DFT results

rhombohedral F6 Ni1 Zr1 (#148) was studied in HSE06, where its calculated largest eigenvalue gap in the neighborhood of the Fermi level equals 6.267 eV, its calculated highest occupied to lowest unoccupied eigenvalue gap equals 6.267 eV and its maximum spin magnetic moment on a single atom equals 1.809 μ_B.
A neutral Pb vacancy (next to 3 S and 3 Se) in MgPb2S2Se (P3m1) (24-atom cell) was studied in HSE06, where its calculated largest eigenvalue gap in the neighborhood of the Fermi level equals 1.075 eV and its calculated highest occupied to lowest unoccupied eigenvalue gap equals 0.568 eV.
triclinic As1 Ge8 P7 Ru2 (#1) (intermediate pair configuration) was studied in PBEsol, where its calculated largest eigenvalue gap in the neighborhood of the Fermi level equals 0.929 eV and its calculated highest occupied to lowest unoccupied eigenvalue gap equals 0.929 eV.
Within r2SCAN+D3(BJ), neutral V$_\text{Ga}$ in a sheet of F1 Ga1 S1 (supercell size: 48 atoms) (remark: doubtful) is found to have a calculated largest eigenvalue gap in the neighborhood of the Fermi level of 2.005 eV.
Within r²SCAN, Sn substituting for V in MgV2O6 (C2/m) (1 in 12) (remark: doubtful: a label or description may not fit the structure that was computed) is found to have a calculated largest eigenvalue gap in the neighborhood of the Fermi level of 2.304 eV and a calculated highest occupied to lowest unoccupied eigenvalue gap of 0.329 eV.
Within vdW-DF3-opt2, orthorhombic Al1 As2 In3 P2 (#38) is found to have a calculated largest eigenvalue gap in the neighborhood of the Fermi level of 0.371 eV and a calculated highest occupied to lowest unoccupied eigenvalue gap of 0.371 eV.
Within evGW0@r2SCAN, Au substituting for Ag in Ag2HgSnS2Se2 (C2) (12.5% Au) is found to have a calculated largest eigenvalue gap in the neighborhood of the Fermi level of 0.625 eV and a calculated highest occupied to lowest unoccupied eigenvalue gap of 0.625 eV.
Within DD-r2SCANH, rhombohedral Al5 Ga2 P7 (#160) is found to have a calculated largest eigenvalue gap in the neighborhood of the Fermi level of 2.400 eV and a calculated highest occupied to lowest unoccupied eigenvalue gap of 2.400 eV.
P$_\text{Se}$ in rhombohedral Ag1 O1 Se1 Y1 (#166) (1 of 8 replaced) was studied in HSE06 (remark: doubtful), where its calculated largest eigenvalue gap in the neighborhood of the Fermi level equals 1.075 eV, its total spin magnetic moment of the cell equals 0.000 μ_B and its maximum spin magnetic moment on a single atom equals 0.000 μ_B.
A neutral Mo interstitial in Ra2MgMoO6 (Fm-3m) (30-atom cell) was studied in PBEsol, where its calculated largest eigenvalue gap in the neighborhood of the Fermi level equals 1.069 eV and its calculated highest occupied to lowest unoccupied eigenvalue gap equals 0.000 eV.
Te$_\text{Se}$ in orthorhombic Bi1 Cl1 O3 Se1 (#19) (1 of 4 replaced) was studied in HSE06, where its calculated largest eigenvalue gap in the neighborhood of the Fermi level equals 4.553 eV and its calculated highest occupied to lowest unoccupied eigenvalue gap equals 4.553 eV.
orthorhombic Cu2 Mg1 S4 Si1 (#31) was studied in HSE06, where its calculated largest eigenvalue gap in the neighborhood of the Fermi level equals 3.058 eV and its calculated highest occupied to lowest unoccupied eigenvalue gap equals 3.058 eV. When it is measured, the band gap is 3.2 eV (orthorhombic).